DFT results

CHCHCCH(O)CH2CHCC adsorbed on Rh(100) was studied in rev-vdW-DF2, where its shortest adsorbate-to-substrate C–Rh bond distance equals 1.92 Å, its shortest adsorbate-to-substrate O–Rh bond distance equals 2.07 Å, its longest C-C bond length in the adsorbate equals 1.53 Å and its C-O bond length of the adsorbed species equals 1.46 Å.